Q: What does r2SCAN meta-GGA give for ScTi<sub>3</sub>Mn<sub>2</sub>Fe<sub>6</sub> (P3m1)?
A: The site magnetic moment (max.) is 2.86 μ_B, the spontaneous magnetization is 0.94 T and the abs((N_↑ − N_↓)/(N_↑ + N_↓)) at E<sub>F</sub> is 33 %.

Task: estimate the DFT (PBE) result for Th<sub>3</sub>Co<sub>4</sub>Si<sub>4</sub> (Immm).
Answer: site magnetic moment (max.) 0.35 μ_B, spontaneous magnetization 0.03 T, abs((N_↑ − N_↓)/(N_↑ + N_↓)) at E<sub>F</sub> 12 % and lowest energy among non-FM spin configurations, referenced to FM 0.0 meV per magnetic atom